{"compound": "BaMgSiS4", "space_group": "P21/m", "method": "r2SCAN", "maximum polar LO phonon wavenumber [cm-1]": 614}
{"compound": "AgZnRhF6 (silver zinc rhodium fluoride)", "space_group": "P-31c", "method": "r2SCAN", "square root of the c-axis mean-square displacement (MSD) of Ag at 298 K [angstrom]": 0.110, "298 K rms displacement ⟨u_⊥c²⟩^(1/2) of silver atoms [angstrom]": 0.130, "square root of the c-axis mean-square displacement (MSD) of Zn at 298 K [angstrom]": 0.145, "298 K rms displacement ⟨u_⊥c²⟩^(1/2) of zinc atoms [angstrom]": 0.103, "square root of the c-axis mean-square displacement (MSD) of Rh at 298 K [angstrom]": 0.121, "298 K rms displacement ⟨u_⊥c²⟩^(1/2) of rhodium atoms [angstrom]": 0.096}
{"compound": "FrNiCoF6 (francium nickel cobalt fluoride)", "space_group": "Imma", "system": "300 K", "method": "r2SCAN+U", "median mean free path of heat-carrying phonons [nm]": 2.5, "median velocity of the phonons responsible for heat conduction [km/s]": 1.7, "thermal-conductivity-weighted median phonon lifetime [ps]": 1.3}
{"compound": "Si2ON2", "space_group": "Cmc21", "method": "r2SCAN", "a-axis CTE at 300 K [ppm/K]": -0.5, "linear thermal expansion coefficient α_b at 300 K [ppm/K]": 2.2, "lattice thermal expansion coefficient (1/c)(dc/dT) at 300 K [ppm/K]": 1.7, "experimental value": "linear thermal expansion coefficient = 4.3 10⁻⁶/K (ceramic, 298 to 1273 K)"}